When manganese replacing aluminum at a Σ9 (221)/[1-10] symmetrical tilt grain boundary in RuAl with the CsCl structure (GB solute coverage = 1.25 atoms nm⁻²) is calculated with DFT-PBEsol (remark: not checked against measurements; the solute's site lies off the boundary plane), the segregation energy from the same sort of site in bulk RuAl (negative if bound) (most stable site) is 0.07 eV.
When V_O–F_O in hexagonal lanthanum sesquioxide (space group P-3m1, #164) (charge -1, spin 1, on the O site with 6 La at a mean 2.73 Å and the O site with 4 La at a mean 2.39 Å, about Cs symmetry, nucleus: La with 7 O at 2.36 to 2.78 Å, 5.37 Å from the atom with the most spin, mean of 2 alike) is calculated with PBEsol on HSE06 geometries (remark: hardly checked against measurements for such a metal; the orbital term is left out, and may be large; the isotropic part lacks core polarization), the isotropic ¹³⁹La hyperfine coupling a is -5.10 MHz and the axial ¹³⁹La hyperfine coupling b (A∥ = a + 2b) is 0.87 MHz.
We ran ωB97X-D3(BJ) on the gas-phase reaction WHCl4 + H2 → WH2Cl3 + HCl and found that its H-Cl distance (new bond in the second product) is 1.28 Å and its H-Cl Mayer bond order (new bond in the second product) is 0.99.
We ran DFT-HSE06 on the Sr_Hf defect in ordered Hf0.5Zr0.5O2 (space group Pc, #7) (μ_tot(q = -1) = 1 μB, μ_tot(q = -2) = 0 μB) (remark: one charge is never the lowest (negative U); the host also self-traps holes; such energies were too low in their lab check) and found that its vertical photoionization energy (hole release from charge -1) is 2.68 eV.
We ran DFT-r2SCAN on a Ga atom (bonded to 5 O; to 4 O without the defect; 2.49 Å from the defect) at interstitial H (charge -1; as a hydroxyl; nearest metals Ga at 2.5 Å, Ga at 2.5 Å, Ga at 2.6 Å, Ga at 3.0 Å and Ga at 3.1 Å) in amorphous Ga-Zn-O with Ga:Zn = 2:1 (remark: such values missed their lab check; a learned potential made the glass; metals trap two of the electrons; includes a lasting rearrangement of the glass; the sign means little, as η is near 1) and found that its quadrupole coupling C_Q of ⁷¹Ga is 8.9 MHz and its field-gradient asymmetry η is 0.95.
When randomly placed In atoms on Rh sites in Rh (space group Fm-3m) (2.9 per 100 lattice sites) is calculated with DFT-PBEsol, the root-mean-square displacement of the atoms from their lattice sites is 0.04 Å and the largest principal strain against the perfect crystal at equal volume (in any cell, uncertain by up to 2 points) is 0.1 %.
We ran DFT-r2SCAN on a Si dangling bond (backed by two Si and one Ge, a model of the Pb1 centre) near the interface of SiO2 on strained Si0.5Ge0.5(001), lattice-matched in-plane to Si (1.0 Å into the Si0.5Ge0.5 from interface 1, total charge 0, reaction: Si• + H2O → Si-OH + H) (remark: one path at one site in one model; the released atom ends up bonded, not free; an end point may not be fully relaxed; the products have a lower arrangement; the end differs between HSE06 and r2SCAN; only H's modes are counted; not checked against measurements) and found that its zero-point correction to the forward barrier (with hydrogen) is -0.239 eV, its zero-point correction to the forward barrier (with deuterium) is -0.169 eV, its zero-point correction to the reverse barrier (with hydrogen) is -0.100 eV, its zero-point correction to the reverse barrier (with deuterium) is -0.071 eV, its zero-point correction to the reaction energy (with hydrogen) is -0.139 eV and its zero-point correction to the reaction energy (with deuterium) is -0.098 eV.
When an O atom (bonded to 1 Ga and 2 Zn at 1.81 to 1.94 Å) in amorphous In-Ga-Zn oxide (In:Ga:Zn = 1:3:6) (defect-free, quenched sample 6) is calculated with LAK on r2SCAN geometries (remark: such values missed their lab check; a learned potential made the glass), the quadrupole coupling C_Q of ¹⁷O is 3.71 MHz.
When a PKA on the F sublattice of aluminium trifluoride (α-AlF3 structure, PKA bonded to 2 Al, 176-atom cell, T = 0 K, PKA direction [-0.81 -0.19 1 0.1], 79° off the closest bond direction, path passing 0.8 Å from the F atom 3.3 Å downstream, one run with E_PKA = 35.7 eV) is calculated with PBEsol on r2SCAN geometries (remark: not checked against measurements; may depend on the cell's size, as an interstitial ended nearer an image of its vacancy), the energy stored in the relaxed damage is 5.20 eV.
When the reaction Zr(tfac)3* + F* + Htfac(g) → Zr(tfac)4* + HF(g) (tfac = trifluoroacetylacetonate) at a top Zr atom (originally bonded to 6 F) on β-phase ZrF4(100) (1.54 nm² supercell) is calculated with rev-vdW-DF2//r2SCAN+rVV10 (remark: not checked against measurements; a state may be metastable; crowded by its periodic images), the reaction energy of the ligand's uptake is 0.76 eV.
When SiH(SiH3)2-SiH3 (Si cluster model), second transition state of Si-Si bond hydrolysis in water (6 further explicit waters, in pure water, associative path; at this point: Si-Si breaks and H transfer) is calculated with B3LYP-D4/C-PCM, the Si-Si distance (bond to the leaving group) is 3.130 Å and the magnitude of the imaginary frequency is 73 cm-1.
We ran DD-PBE0 on HSE06 geometries on Mn on Ga's site next to a vacancy of Ga in wurtzite GaN (space group P63mc) (charge +1, spin 2, about C1 symmetry) (remark: a state with opposed spins is lower; the ground state is unsure) and found that its net spin on all the Ga atoms is 0.07 electrons, its net spin on all the Mn atoms is 2.04 electrons and its net spin on all the N atoms is 1.89 electrons.